r²SCAN predicts that the neutral Sc self-interstitial in Fr2ScInCl6 (space group Fm-3m, #225) (calculated in a cell of 30 atoms) has a largest atomic shift in the host crystal of 0.892 Å. r²SCAN predicts that a neutral O interstitial in ordered Sc0.125In0.125Al0.75N (space group P3m1, #156) (calculated in a cell of 48 atoms) has a largest atomic shift in the host crystal of 0.875 Å. r²SCAN gives a neutral Ar interstitial in skutterudite rhodium triphosphide (calculated in a cell of 32 atoms) a largest atomic shift in the host crystal of 0.019 Å. PBEsol predicts that a neutral O interstitial in TaFePt14 (space group P4/mmm, #123) (calculated in a cell of 32 atoms) has a largest atomic shift in the host crystal of 0.348 Å. r²SCAN gives the neutral Ge self-interstitial in Sr2Au4ZnGe3 (space group P-4m2, #115) (calculated in a cell of 30 atoms) a largest atomic shift in the host crystal of 1.466 Å. r²SCAN predicts that the neutral Si self-interstitial in SrRh4Si3 (space group P4/mmm, #123) (calculated in a cell of 32 atoms) has a largest atomic shift in the host crystal of 0.133 Å. PBEsol gives a neutral U-site vacancy (site 1 of 2) in ordered Sr0.5Ca0.5UO4 (space group P2/m, #10) (calculated in a cell of 24 atoms) a largest atomic shift in the host crystal of 0.814 Å. r²SCAN gives a neutral He interstitial in CsInF3 (space group R-3, #148) (calculated in a cell of 30 atoms) a largest atomic shift in the host crystal of 0.479 Å. HSE06 predicts that a neutral H interstitial in CrAsSe (space group P213, #198) (calculated in a cell of 24 atoms) has a largest atomic shift in the host crystal of 0.103 Å. r²SCAN gives the neutral Au self-interstitial in Ni6AuAg3In2 (space group P3m1, #156) (calculated in a cell of 36 atoms) a largest atomic shift in the host crystal of 0.620 Å. rVV10 predicts that a neutral Li interstitial in As2SSe2 (space group P-1, #2) (calculated in a cell of 50 atoms) has a largest atomic shift in the host crystal of 1.007 Å. r²SCAN predicts that the neutral Si self-interstitial in Sc8Si3Te4Se (space group R-3m, #166) (calculated in a cell of 32 atoms) has a largest atomic shift in the host crystal of 0.539 Å. r²SCAN predicts that a neutral He interstitial in Sc5Al3 (space group P4/mmm, #123) (calculated in a cell of 32 atoms) has a largest atomic shift in the host crystal of 0.170 Å. r²SCAN gives a neutral H interstitial in Zr2TiC3 (space group I4/mmm, #139) (calculated in a cell of 30 atoms) a largest atomic shift in the host crystal of 0.153 Å. r²SCAN gives the neutral O self-interstitial in ScIn2GaO6 (space group Cm, #8) (calculated in a cell of 30 atoms) a largest atomic shift in the host crystal of 0.782 Å. r²SCAN predicts that the neutral Na self-interstitial in Na2YAgI6 (space group R3, #146) (calculated in a cell of 30 atoms) has a largest atomic shift in the host crystal of 2.129 Å. r²SCAN gives a neutral H interstitial in BaLa2Te4 (space group Cmcm, #63) (calculated in a cell of 28 atoms) a largest atomic shift in the host crystal of 0.352 Å. r²SCAN predicts that a neutral C interstitial in Y8GeAs3Te3 (space group R-3m, #166) (calculated in a cell of 30 atoms) has a largest atomic shift in the host crystal of 0.418 Å. r²SCAN gives a neutral F interstitial in CoPbO6At (space group P312, #149) (calculated in a cell of 27 atoms) a largest atomic shift in the host crystal of 0.175 Å. r²SCAN gives the neutral K self-interstitial in ordered Rb0.5K0.5PbI3 (space group R3, #146) (calculated in a cell of 30 atoms) a largest atomic shift in the host crystal of 0.713 Å. r²SCAN predicts that the neutral K self-interstitial in KHg2AlS4 (space group I222, #23) (calculated in a cell of 32 atoms) has a largest atomic shift in the host crystal of 0.470 Å. r²SCAN predicts that a neutral As interstitial in RuPdAs (space group F-43m) (48-atom cell) has a largest atomic shift in the host crystal of 0.129 Å. r²SCAN predicts that the neutral Sn self-interstitial in Sn4AsTe2S (space group P2/m, #10) (calculated in a cell of 32 atoms) has a largest atomic shift in the host crystal of 0.622 Å. r²SCAN gives a neutral Ge vacancy (site 2 of 4) in RhPd3Ge4 (space group Pm) (32-atom cell) a largest atomic shift in the host crystal of 0.118 Å. r²SCAN gives a neutral O-site vacancy (site 3 of 4) in ordered Hf0.5Ti0.5SiO4 (space group P3, #143) (calculated in a cell of 36 atoms) a largest atomic shift in the host crystal of 0.307 Å. HSE06 gives the neutral O self-interstitial in BaTlO6I (space group P312, #149) (calculated in a cell of 27 atoms) a largest atomic shift in the host crystal of 0.258 Å. r²SCAN gives a neutral Li interstitial in Ni4ZnO8 (space group R-3m, #166) (calculated in a cell of 26 atoms) (remark: not the ground state) a largest atomic shift in the host crystal of 0.163 Å. r²SCAN predicts that a neutral Li interstitial in Hf2Pt2InSb (space group Fdd2, #43) (calculated in a cell of 24 atoms) has a largest atomic shift in the host crystal of 0.088 Å. r²SCAN predicts that a neutral F vacancy in Cs2NaWF6 (space group Fm-3m) (30-atom cell) has a largest atomic shift in the host crystal of 0.651 Å. r²SCAN gives a neutral F-site vacancy in sodium hexafluorotitanate (Na2TiF6) (space group P-31m, #162) (calculated in a cell of 27 atoms) a largest atomic shift in the host crystal of 0.315 Å. r²SCAN predicts that a neutral H interstitial in ordered In0.25Ga0.75P0.5As0.5 (space group P-4m2, #115) (calculated in a cell of 32 atoms) has a largest atomic shift in the host crystal of 0.452 Å. r²SCAN predicts that a neutral N interstitial in Ca6Ge2O (space group P21/c, #14) (calculated in a cell of 36 atoms) has a largest atomic shift in the host crystal of 0.148 Å.